DFT results

compound, symmetry, system, theory, remark, on-site force constant of Li along the softest direction [eV/Å²], middle eigenvalue of the on-site force-constant matrix of Li [eV/Å²], Li self-force constant along the stiffest principal axis [eV/Å²]
baddeleyite-type HfO2, -, "point defect Li_{Hf}, charge state -3", r²SCAN, "rough, as an atom is too loosely held to be harmonic", 1.8, 2.6, 4.2
α-Al2O3, R-3c, "Li on Al's site, charge -2", r²SCAN, -, 4.5, 6.9, 6.9
diamond (C), -, "point defect Li_{C}, +1 charge state with 2 unpaired electrons, Li displaced from the lattice site on relaxation", r²SCAN, "rough, as an atom is too loosely held to be harmonic", 1.7, 19.3, 19.5
β-N4Si3, P63/m, "point defect Li_{i}, charge state +1", HSE, "rough, as an atom is too loosely held to be harmonic", 0.6, 2.1, 2.1